{"compound": "reaction CuI* + SiH3* → Cu* + SiH3I* on Cu(111)", "method": "RPBE//rev-vdW-DF2", "remark": "this method puts whole depositions too far uphill", "reaction energy at infinite separation of the adsorbed species [eV]": 1.00}
{"compound": "surface step CCHCH2CCCH2CH2CO* + O* → CCHCHCCCH2CH2CO* + OH* on the (211) face of iridium", "method": "rev-vdW-DF2", "remark": "not checked against measurements", "reaction energy at infinite separation of the adsorbed species [eV]": -0.25}
{"compound": "conversion of Zn(C2H5)* + H* to Zn* + C2H6* over the tungsten (110) surface", "method": "optB88-vdW//rev-vdW-DF2", "remark": "this method puts whole depositions too far uphill", "reaction energy at infinite separation of the adsorbed species [eV]": 0.04}
{"compound": "(2×1)-reconstructed Si(100) carrying one F on every dimer atom", "system": "etch step (*Si)2(*SiF)Si• + SF6(g) → (*Si)2(*SiF)SiF + SF5(g) (the dangling bond taking F from SF6), in-plane supercell area: 1.18 nm2", "method": "HSE06-D3(BJ)//r²SCAN+rVV10 with a CCSD(T) cluster correction", "remark": "not checked against measurements; its electronic state is in doubt", "energy change from the separated reactants to the products as adsorbed, desorption not included [eV]": -1.38, "desorption energy of the volatile product [eV]": 0.24}
{"compound": "surface reaction Ti(NH2)Cl(ads) → Ti(HCl)(NH)(ads) on TiN(100) with N/Ti termination", "method": "r²SCAN+rVV10//rev-vdW-DF2", "remark": "this method puts whole depositions too far uphill", "reaction energy at infinite separation of the adsorbed species [eV]": 3.34}
{"compound": "CH2OH* → HCHO* + H* step on the Si-terminated RhSi(011) slab (MnP prototype, axes b < a < c)", "method": "rev-vdW-DF2", "remark": "not checked against measurements", "reaction energy at infinite separation of the adsorbed species [eV]": -0.45}
{"compound": "bare Ru(0001) surface", "system": "reaction SiH2(NEt2)2 → SiH(NEt2)2* + H* (SiH2(NEt2)2 = bis(diethylamino)silane) at a full inhibitor layer of aniline (bound by aniline → C6H6N* + ½ H2; 1.9 per nm²), less one molecule per cell,, 1.57 nm² periodic slab model", "method": "optB88-vdW//r²SCAN+rVV10", "remark": "not checked against measurements", "reaction energy from the separated reactants to the adsorbed products [eV]": -3.41}
{"compound": "amorphous Al2O3 with 7.2 OH/nm²", "system": "reaction AlMe3 → AlMe2* + Me* (AlMe3 = trimethylaluminium) at a full inhibitor layer of bis(dimethylamino)dimethylsilane (bound by SiMe2(NMe2)2 + H* → SiC4H12N* + C2H7N; 1.8 per nm²), 1.11 nm² periodic slab model", "method": "r²SCAN+rVV10", "remark": "not checked against measurements; one patch of a glass that a learned potential made; the slab has a lower form", "reaction energy from the separated reactants to the adsorbed products [eV]": -0.75}
{"compound": "surface reaction CHCHC_ads → CCHC_ads + H_ads on C54-type TiSi2(131) terminated by both Si and Ti atoms (axis convention a < b < c)", "method": "RPBE//rev-vdW-DF2", "remark": "not checked against measurements", "reaction energy at infinite separation of the adsorbed species [eV]": 0.34}
{"compound": "surface reaction TiHBr3* → TiBr3* + H* on the Al-terminated γ-TiAl(110) surface", "method": "RPBE//rev-vdW-DF2", "remark": "this method puts whole depositions too far uphill; may include the slab's own magnetism", "reaction energy at infinite separation of the adsorbed species [eV]": -0.05}
{"compound": "hydrogenated amorphous silicon carbonitride (SiCN:H) with 39% H (modelled as Si36N22C28H54)", "system": "reaction Si-C + HF → Si-F + H-C of one molecule with one Si-C bond, at one 1.89 Å bond picked for a low product, with the attacked Si bonded to 1 H, 1 N and 2 C, and the leaving C to 1 H and 3 Si at angles of 90°, 110° and 146° to the bond", "method": "r²SCAN on r²SCAN+rVV10 geometries", "remark": "the same calculation in r2SCAN+rVV10 missed its lab check on reaction energies; the glass is a bond-switching model", "energy change on reaction, starting from the free gas and the gas-free glass (negative when favoured) [eV]": -2.54}
{"compound": "surface-mediated loss of the CH3CH(CH2)CH3 ligand, Cu(CH3CH(CH2)CH3)* → Cu* + CH3CH(CH2)CH3*, on Al-terminated θ-CuAl2(001)", "method": "optB88-vdW//rev-vdW-DF2", "remark": "this method puts whole depositions too far uphill; the surface itself rearranges", "reaction energy at infinite separation of the adsorbed species [eV]": -0.14}
{"compound": "hydrogen-terminated germanium (111) with one Ge-H bond per top-layer atom", "system": "etch step (*Ge)GeF3 + HF(g) → *GeH + GeF4(g) (HF breaking the last Ge-Ge back bond; once the site has reacted with 2 HF), lateral cell size: 1.25 nm²", "method": "HSE06-D3(BJ)//r²SCAN+rVV10", "remark": "not checked against measurements; may include the relief of strain in an etched pit; other bonds change too; the product probably lies well above its usual form", "reaction energy from separated reactants to separated products [eV]": 1.41}
{"compound": "surface reaction SiHBr(a) → SiH(a) + Br(a) on the Si termination of TiSi(210) (unit cell axes b < c < a)", "method": "rev-vdW-DF2", "remark": "not checked against measurements", "reaction energy at infinite separation of the adsorbed species [eV]": 0.06}
{"compound": "SiI* → I* + Si* on Co/Si-terminated CoSi(100)", "method": "optB88-vdW//rev-vdW-DF2", "remark": "not checked against measurements", "reaction energy at infinite separation of the adsorbed species [eV]": 0.15}
{"compound": "reaction Rh(hfac)* → Rh* + hfac* on Rh(111)", "system": "hfac: hexafluoroacetylacetonate", "method": "r²SCAN+rVV10//rev-vdW-DF2", "remark": "this method puts whole depositions too far uphill; the slab's lower magnetic state isn't used", "reaction energy at infinite separation of the adsorbed species [eV]": 0.03}